Relaxed structures from a DFT study of O2 adsorbed on bare Ni(100)

They can include metastable forms and reference structures, such as a clean host or a free molecule. Learned potentials proposed many of the starting structures, and made any amorphous part.

A slab (Ni64O2, net moment 49.8 μB), relaxed in r2SCAN+rVV10 with the first 32 atoms held:
66
Lattice="9.8011 0 0 0 9.8011 0 0 0 22" pbc="T T F"
Ni 1.225 1.225 5
Ni 3.675 1.225 5
Ni 6.126 1.225 5
Ni 8.576 1.225 5
Ni 1.225 3.675 5
Ni 3.675 3.675 5
Ni 6.126 3.675 5
Ni 8.576 3.675 5
Ni 1.225 6.126 5
Ni 3.675 6.126 5
Ni 6.126 6.126 5
Ni 8.576 6.126 5
Ni 1.225 8.576 5
Ni 3.675 8.576 5
Ni 6.126 8.576 5
Ni 8.576 8.576 5
Ni 0 0 6.733
Ni 2.45 0 6.733
Ni 4.901 0 6.733
Ni 7.351 0 6.733
Ni 0 2.45 6.733
Ni 2.45 2.45 6.733
Ni 4.901 2.45 6.733
Ni 7.351 2.45 6.733
Ni 0 4.901 6.733
Ni 2.45 4.901 6.733
Ni 4.901 4.901 6.733
Ni 7.351 4.901 6.733
Ni 0 7.351 6.733
Ni 2.45 7.351 6.733
Ni 4.901 7.351 6.733
Ni 7.351 7.351 6.733
Ni 3.676 1.225 8.425
Ni 3.675 6.126 8.423
Ni 1.226 1.226 8.492
Ni 6.125 1.226 8.493
Ni 8.576 1.225 8.48
Ni 1.239 3.676 8.527
Ni 3.676 3.675 8.498
Ni 6.112 3.676 8.527
Ni 8.576 3.676 8.5
Ni 1.226 6.126 8.493
Ni 6.125 6.126 8.494
Ni 8.576 6.126 8.48
Ni 1.238 8.576 8.525
Ni 3.676 8.575 8.496
Ni 6.113 8.576 8.526
Ni 8.576 8.576 8.499
Ni 0 0.005 10.155
Ni 2.45 0.002 10.235
Ni 4.903 0.003 10.235
Ni 7.354 0.005 10.156
Ni 2.448 2.447 10.235
Ni 4.902 2.447 10.235
Ni 7.353 2.446 10.156
Ni 9.799 2.446 10.155
Ni 2.449 4.904 10.235
Ni 4.901 4.904 10.235
Ni 7.353 4.906 10.156
Ni 9.8 4.906 10.156
Ni 2.448 7.348 10.235
Ni 4.9 7.349 10.235
Ni 7.352 7.347 10.156
Ni 9.799 7.347 10.155
O 3.675 1.225 11.106
O 3.675 6.126 11.105

A slab (Ni64O2, net moment 49.8 μB), relaxed in r2SCAN+rVV10 with the first 32 atoms held:
66
Lattice="9.8011 0 0 0 9.8011 0 0 0 22" pbc="T T F"
Ni 1.225 1.225 5
Ni 3.675 1.225 5
Ni 6.126 1.225 5
Ni 8.576 1.225 5
Ni 1.225 3.675 5
Ni 3.675 3.675 5
Ni 6.126 3.675 5
Ni 8.576 3.675 5
Ni 1.225 6.126 5
Ni 3.675 6.126 5
Ni 6.126 6.126 5
Ni 8.576 6.126 5
Ni 1.225 8.576 5
Ni 3.675 8.576 5
Ni 6.126 8.576 5
Ni 8.576 8.576 5
Ni 0 0 6.733
Ni 2.45 0 6.733
Ni 4.901 0 6.733
Ni 7.351 0 6.733
Ni 0 2.45 6.733
Ni 2.45 2.45 6.733
Ni 4.901 2.45 6.733
Ni 7.351 2.45 6.733
Ni 0 4.901 6.733
Ni 2.45 4.901 6.733
Ni 4.901 4.901 6.733
Ni 7.351 4.901 6.733
Ni 0 7.351 6.733
Ni 2.45 7.351 6.733
Ni 4.901 7.351 6.733
Ni 7.351 7.351 6.733
Ni 1.225 3.675 8.425
Ni 6.126 3.675 8.425
Ni 1.225 1.225 8.493
Ni 3.676 1.237 8.524
Ni 6.127 1.225 8.492
Ni 8.576 1.238 8.526
Ni 3.675 3.675 8.495
Ni 8.576 3.676 8.498
Ni 1.224 6.124 8.493
Ni 3.675 6.111 8.526
Ni 6.126 6.124 8.494
Ni 8.576 6.111 8.528
Ni 1.225 8.575 8.479
Ni 3.675 8.575 8.497
Ni 6.126 8.575 8.479
Ni 8.576 8.576 8.5
Ni 0.004 2.449 10.234
Ni 2.449 2.447 10.234
Ni 4.903 2.448 10.232
Ni 7.347 2.448 10.234
Ni 0.004 4.902 10.237
Ni 2.448 4.899 10.234
Ni 4.903 4.901 10.236
Ni 7.347 4.901 10.237
Ni 0.005 7.353 10.155
Ni 2.446 7.351 10.155
Ni 4.905 7.352 10.155
Ni 7.346 7.353 10.156
Ni 0.006 9.799 10.156
Ni 2.447 9.798 10.154
Ni 4.904 9.799 10.155
Ni 7.346 9.799 10.155
O 1.226 3.673 11.106
O 6.125 3.673 11.106

A slab (Ni64O2, net moment 40.7 μB), relaxed in rev-vdW-DF2 with the first 32 atoms held:
66
Lattice="9.8913 0 0 0 9.8913 0 0 0 22.2024" pbc="T T F"
Ni 1.236 1.236 5.046
Ni 3.709 1.236 5.046
Ni 6.182 1.236 5.046
Ni 8.655 1.236 5.046
Ni 1.236 3.709 5.046
Ni 3.709 3.709 5.046
Ni 6.182 3.709 5.046
Ni 8.655 3.709 5.046
Ni 1.236 6.182 5.046
Ni 3.709 6.182 5.046
Ni 6.182 6.182 5.046
Ni 8.655 6.182 5.046
Ni 1.236 8.655 5.046
Ni 3.709 8.655 5.046
Ni 6.182 8.655 5.046
Ni 8.655 8.655 5.046
Ni 0 0 6.795
Ni 2.473 0 6.795
Ni 4.946 0 6.795
Ni 7.419 0 6.795
Ni 0 2.473 6.795
Ni 2.473 2.473 6.795
Ni 4.946 2.473 6.795
Ni 7.419 2.473 6.795
Ni 0 4.946 6.795
Ni 2.473 4.946 6.795
Ni 4.946 4.946 6.795
Ni 7.419 4.946 6.795
Ni 0 7.419 6.795
Ni 2.473 7.419 6.795
Ni 4.946 7.419 6.795
Ni 7.419 7.419 6.795
Ni 6.182 6.182 8.517
Ni 1.236 1.236 8.567
Ni 3.707 1.236 8.563
Ni 6.182 1.236 8.556
Ni 8.658 1.236 8.563
Ni 1.236 3.707 8.563
Ni 3.72 3.72 8.578
Ni 6.182 3.71 8.563
Ni 8.644 3.72 8.578
Ni 1.236 6.182 8.556
Ni 3.71 6.182 8.563
Ni 8.654 6.182 8.563
Ni 3.72 8.644 8.578
Ni 8.644 8.644 8.578
Ni 1.236 8.658 8.563
Ni 6.182 8.654 8.563
Ni 4.95 0.01 10.255
Ni 7.414 0.01 10.255
Ni 2.475 2.475 10.26
Ni 4.95 2.463 10.254
Ni 7.414 2.463 10.255
Ni 9.889 2.475 10.26
Ni 4.93 4.93 10.313
Ni 7.434 4.93 10.313
Ni 0.01 4.95 10.255
Ni 2.463 4.95 10.254
Ni 0.01 7.414 10.255
Ni 2.463 7.414 10.255
Ni 4.93 7.434 10.314
Ni 7.434 7.434 10.314
Ni 2.475 9.889 10.26
Ni 9.889 9.889 10.26
O 6.181 6.182 11.346
O 6.181 6.181 12.708

A slab (Ni64O2, net moment 41.1 μB), relaxed in vdW-DF2 with the first 32 atoms held:
66
Lattice="10.2343 0 0 0 10.2343 0 0 0 22.9724" pbc="T T F"
Ni 1.279 1.279 5.221
Ni 3.837 1.279 5.221
Ni 6.397 1.279 5.221
Ni 8.955 1.279 5.221
Ni 1.279 3.837 5.221
Ni 3.837 3.837 5.221
Ni 6.397 3.837 5.221
Ni 8.955 3.837 5.221
Ni 1.279 6.397 5.221
Ni 3.837 6.397 5.221
Ni 6.397 6.397 5.221
Ni 8.955 6.397 5.221
Ni 1.279 8.955 5.221
Ni 3.837 8.955 5.221
Ni 6.397 8.955 5.221
Ni 8.955 8.955 5.221
Ni 0 0 7.031
Ni 2.558 0 7.031
Ni 5.118 0 7.031
Ni 7.676 0 7.031
Ni 0 2.558 7.031
Ni 2.558 2.558 7.031
Ni 5.118 2.558 7.031
Ni 7.676 2.558 7.031
Ni 0 5.118 7.031
Ni 2.558 5.118 7.031
Ni 5.118 5.118 7.031
Ni 7.676 5.118 7.031
Ni 0 7.676 7.031
Ni 2.558 7.676 7.031
Ni 5.118 7.676 7.031
Ni 7.676 7.676 7.031
Ni 6.396 6.396 8.804
Ni 1.279 1.279 8.862
Ni 3.835 1.279 8.858
Ni 6.397 1.279 8.85
Ni 8.958 1.279 8.858
Ni 1.279 3.835 8.858
Ni 6.397 3.842 8.861
Ni 3.851 3.851 8.879
Ni 8.942 3.851 8.879
Ni 1.279 6.397 8.85
Ni 3.842 6.397 8.861
Ni 8.951 6.397 8.861
Ni 3.851 8.942 8.879
Ni 8.942 8.942 8.88
Ni 1.279 8.958 8.858
Ni 6.397 8.951 8.861
Ni 5.122 0.013 10.602
Ni 7.671 0.013 10.602
Ni 5.122 2.547 10.602
Ni 7.671 2.546 10.602
Ni 2.561 2.561 10.605
Ni 10.233 2.561 10.606
Ni 0.013 5.122 10.602
Ni 2.547 5.122 10.602
Ni 0.013 7.671 10.602
Ni 2.546 7.671 10.602
Ni 2.561 10.233 10.606
Ni 10.233 10.233 10.606
Ni 5.088 5.088 10.674
Ni 7.705 5.087 10.674
Ni 5.087 7.705 10.675
Ni 7.706 7.706 10.676
O 6.403 6.404 11.715
O 6.402 6.402 13.12

A slab (Ni64O2, net moment 43.8 μB), relaxed in RPBE with the first 32 atoms held:
66
Lattice="10.0491 0 0 0 10.0491 0 0 0 22.5566" pbc="T T F"
Ni 1.256 1.256 5.127
Ni 3.768 1.256 5.127
Ni 6.281 1.256 5.127
Ni 8.793 1.256 5.127
Ni 1.256 3.768 5.127
Ni 3.768 3.768 5.127
Ni 6.281 3.768 5.127
Ni 8.793 3.768 5.127
Ni 1.256 6.281 5.127
Ni 3.768 6.281 5.127
Ni 6.281 6.281 5.127
Ni 8.793 6.281 5.127
Ni 1.256 8.793 5.127
Ni 3.768 8.793 5.127
Ni 6.281 8.793 5.127
Ni 8.793 8.793 5.127
Ni 0 0 6.903
Ni 2.512 0 6.903
Ni 5.025 0 6.903
Ni 7.537 0 6.903
Ni 0 2.512 6.903
Ni 2.512 2.512 6.903
Ni 5.025 2.512 6.903
Ni 7.537 2.512 6.903
Ni 0 5.025 6.903
Ni 2.512 5.025 6.903
Ni 5.025 5.025 6.903
Ni 7.537 5.025 6.903
Ni 0 7.537 6.903
Ni 2.512 7.537 6.903
Ni 5.025 7.537 6.903
Ni 7.537 7.537 6.903
Ni 1.256 1.256 8.704
Ni 3.765 1.256 8.7
Ni 6.281 1.256 8.693
Ni 8.796 1.256 8.7
Ni 1.256 3.765 8.7
Ni 3.78 3.78 8.717
Ni 6.281 3.773 8.704
Ni 8.782 3.78 8.717
Ni 1.256 6.281 8.693
Ni 3.773 6.281 8.704
Ni 6.281 6.281 8.662
Ni 8.789 6.281 8.704
Ni 1.256 8.796 8.7
Ni 3.78 8.782 8.717
Ni 6.281 8.789 8.704
Ni 8.782 8.782 8.717
Ni 5.029 0.012 10.41
Ni 7.533 0.012 10.41
Ni 2.514 2.514 10.415
Ni 5.029 2.501 10.41
Ni 7.533 2.501 10.41
Ni 10.047 2.514 10.415
Ni 0.012 5.029 10.41
Ni 2.501 5.029 10.41
Ni 0.012 7.533 10.41
Ni 2.501 7.533 10.41
Ni 2.514 10.047 10.415
Ni 10.047 10.047 10.415
Ni 5.009 5.009 10.47
Ni 7.553 5.009 10.47
Ni 5.009 7.553 10.471
Ni 7.552 7.552 10.471
O 6.283 6.284 11.605
O 6.286 6.286 12.964

A slab (Ni64O2, net moment 40.3 μB), relaxed in rev-vdW-DF2 with the first 32 atoms held:
66
Lattice="9.8913 0 0 0 9.8913 0 0 0 22.2024" pbc="T T F"
Ni 1.236 1.236 5.046
Ni 3.709 1.236 5.046
Ni 6.182 1.236 5.046
Ni 8.655 1.236 5.046
Ni 1.236 3.709 5.046
Ni 3.709 3.709 5.046
Ni 6.182 3.709 5.046
Ni 8.655 3.709 5.046
Ni 1.236 6.182 5.046
Ni 3.709 6.182 5.046
Ni 6.182 6.182 5.046
Ni 8.655 6.182 5.046
Ni 1.236 8.655 5.046
Ni 3.709 8.655 5.046
Ni 6.182 8.655 5.046
Ni 8.655 8.655 5.046
Ni 0 0 6.795
Ni 2.473 0 6.795
Ni 4.946 0 6.795
Ni 7.419 0 6.795
Ni 0 2.473 6.795
Ni 2.473 2.473 6.795
Ni 4.946 2.473 6.795
Ni 7.419 2.473 6.795
Ni 0 4.946 6.795
Ni 2.473 4.946 6.795
Ni 4.946 4.946 6.795
Ni 7.419 4.946 6.795
Ni 0 7.419 6.795
Ni 2.473 7.419 6.795
Ni 4.946 7.419 6.795
Ni 7.419 7.419 6.795
Ni 3.709 1.236 8.489
Ni 3.709 6.182 8.487
Ni 1.235 1.237 8.561
Ni 6.184 1.237 8.562
Ni 8.655 1.237 8.561
Ni 1.256 3.709 8.586
Ni 3.709 3.709 8.56
Ni 6.163 3.709 8.587
Ni 8.655 3.709 8.562
Ni 1.234 6.182 8.561
Ni 6.184 6.182 8.563
Ni 8.655 6.182 8.561
Ni 1.255 8.655 8.585
Ni 3.709 8.654 8.557
Ni 6.163 8.655 8.586
Ni 8.655 8.655 8.561
Ni 2.474 -0.001 10.32
Ni 4.946 0 10.321
Ni 7.422 -0.001 10.253
Ni 2.473 2.472 10.32
Ni 4.945 2.472 10.321
Ni 7.421 2.474 10.253
Ni 9.889 2.474 10.253
Ni 2.474 4.946 10.321
Ni 4.944 4.946 10.321
Ni 7.421 4.945 10.254
Ni 9.889 4.945 10.253
Ni 2.473 7.418 10.321
Ni 4.943 7.42 10.32
Ni 7.42 7.42 10.253
Ni 9.889 7.42 10.253
Ni -0.001 9.89 10.252
O 3.709 1.236 11.147
O 3.709 6.182 11.146

A slab (Ni64O2, net moment 40.7 μB), relaxed in vdW-DF2 with the first 32 atoms held:
66
Lattice="10.2343 0 0 0 10.2343 0 0 0 22.9724" pbc="T T F"
Ni 1.279 1.279 5.221
Ni 3.837 1.279 5.221
Ni 6.397 1.279 5.221
Ni 8.955 1.279 5.221
Ni 1.279 3.837 5.221
Ni 3.837 3.837 5.221
Ni 6.397 3.837 5.221
Ni 8.955 3.837 5.221
Ni 1.279 6.397 5.221
Ni 3.837 6.397 5.221
Ni 6.397 6.397 5.221
Ni 8.955 6.397 5.221
Ni 1.279 8.955 5.221
Ni 3.837 8.955 5.221
Ni 6.397 8.955 5.221
Ni 8.955 8.955 5.221
Ni 0 0 7.031
Ni 2.558 0 7.031
Ni 5.118 0 7.031
Ni 7.676 0 7.031
Ni 0 2.558 7.031
Ni 2.558 2.558 7.031
Ni 5.118 2.558 7.031
Ni 7.676 2.558 7.031
Ni 0 5.118 7.031
Ni 2.558 5.118 7.031
Ni 5.118 5.118 7.031
Ni 7.676 5.118 7.031
Ni 0 7.676 7.031
Ni 2.558 7.676 7.031
Ni 5.118 7.676 7.031
Ni 7.676 7.676 7.031
Ni 3.838 1.279 8.765
Ni 3.837 6.396 8.764
Ni 1.279 1.28 8.859
Ni 6.398 1.28 8.86
Ni 8.955 1.28 8.86
Ni 1.304 3.838 8.894
Ni 3.838 3.838 8.858
Ni 6.373 3.838 8.895
Ni 8.955 3.838 8.861
Ni 1.278 6.396 8.859
Ni 6.397 6.396 8.861
Ni 8.955 6.396 8.86
Ni 1.303 8.955 8.893
Ni 3.838 8.954 8.856
Ni 6.373 8.956 8.894
Ni 8.955 8.955 8.86
Ni 0.002 -0.001 10.602
Ni 7.677 -0.001 10.603
Ni 0 2.559 10.603
Ni 7.676 2.559 10.603
Ni 0 5.117 10.603
Ni 7.676 5.117 10.603
Ni 0 7.677 10.602
Ni 7.675 7.677 10.603
Ni 2.555 2.565 10.684
Ni 5.12 2.565 10.684
Ni 2.555 5.111 10.684
Ni 5.119 5.111 10.684
Ni 2.554 7.682 10.684
Ni 5.119 7.683 10.684
Ni 2.556 10.227 10.683
Ni 5.121 10.228 10.684
O 3.838 1.279 11.499
O 3.838 6.397 11.498

A slab (Ni64O2, net moment 42.9 μB), relaxed in RPBE with the first 32 atoms held:
66
Lattice="10.0491 0 0 0 10.0491 0 0 0 22.5566" pbc="T T F"
Ni 1.256 1.256 5.127
Ni 3.768 1.256 5.127
Ni 6.281 1.256 5.127
Ni 8.793 1.256 5.127
Ni 1.256 3.768 5.127
Ni 3.768 3.768 5.127
Ni 6.281 3.768 5.127
Ni 8.793 3.768 5.127
Ni 1.256 6.281 5.127
Ni 3.768 6.281 5.127
Ni 6.281 6.281 5.127
Ni 8.793 6.281 5.127
Ni 1.256 8.793 5.127
Ni 3.768 8.793 5.127
Ni 6.281 8.793 5.127
Ni 8.793 8.793 5.127
Ni 0 0 6.903
Ni 2.512 0 6.903
Ni 5.025 0 6.903
Ni 7.537 0 6.903
Ni 0 2.512 6.903
Ni 2.512 2.512 6.903
Ni 5.025 2.512 6.903
Ni 7.537 2.512 6.903
Ni 0 5.025 6.903
Ni 2.512 5.025 6.903
Ni 5.025 5.025 6.903
Ni 7.537 5.025 6.903
Ni 0 7.537 6.903
Ni 2.512 7.537 6.903
Ni 5.025 7.537 6.903
Ni 7.537 7.537 6.903
Ni 3.769 1.256 8.62
Ni 3.768 6.281 8.619
Ni 1.256 1.257 8.699
Ni 6.282 1.257 8.7
Ni 8.793 1.256 8.698
Ni 1.278 3.769 8.729
Ni 3.769 3.768 8.699
Ni 6.258 3.769 8.73
Ni 8.793 3.769 8.7
Ni 1.255 6.281 8.699
Ni 6.281 6.281 8.701
Ni 8.793 6.281 8.698
Ni 1.278 8.793 8.728
Ni 3.769 8.792 8.697
Ni 6.259 8.793 8.729
Ni 8.793 8.793 8.699
Ni 0 -0.001 10.408
Ni 7.54 -0.001 10.408
Ni 7.539 2.513 10.409
Ni 10.047 2.513 10.408
Ni 7.539 5.024 10.409
Ni 10.048 5.024 10.408
Ni 7.538 7.538 10.408
Ni 10.047 7.538 10.408
Ni 2.519 0.006 10.479
Ni 5.019 0.007 10.48
Ni 2.518 2.505 10.479
Ni 5.018 2.505 10.48
Ni 2.519 5.032 10.479
Ni 5.018 5.032 10.48
Ni 2.518 7.53 10.479
Ni 5.017 7.531 10.479
O 3.768 1.256 11.342
O 3.768 6.281 11.341
